Computed values

| Crystal | Symmetry | Functional | Distance from iron to the closest atom in its first coordination shell [angstrom] | d_max from Fe to its first coordination shell [angstrom] |
|---|---|---|---|---|
| Fe4PtNi3 | C2/m | GGA-PBE | 2.485 | 2.682 |
| FeCoPt | C2/m | GGA-PBEsol | 2.552 | 2.646 |
| FeCoB2 | P21/m | GGA-PBEsol | 2.080 | 2.109 |
| MnFe3 | C2/m | GGA-PBE | 2.424 | 2.520 |
| Fe6Co2PtNi3 | Pm | GGA-PBE | 2.470 | 2.710 |
| Fe3CoNi8 | P2/m | GGA-PBE | 2.475 | 2.526 |